First-principles data

We ran r2SCAN+rVV10 on Sr3TeS2(001) in Immm and found that its E_surf is 0.46 J/m².